DFT results

SiO₂ on biaxially strained Si₀.₇₅Ge₀.₂₅(001) (in-plane lattice constant of Si), Si dangling bond (backed by two Si and one Ge, a model of the Pb1 centre) with added O near the interface, 1.0 Å deep in Si₀.₇₅Ge₀.₂₅, measured from interface 1 / HSE (remark: one site in one model; the site was built around H, so may be tight; a lower structure may be missing; the passivant also bonds to other atoms; not checked against measurements) / energy required to remove the O atom to a free neutral atom at fixed defect charge -1: 6.99 eV / O binding energy Eb (free-atom reference, positive if bound, EF at the Si₀.₇₅Ge₀.₂₅ CBM): 6.99 eV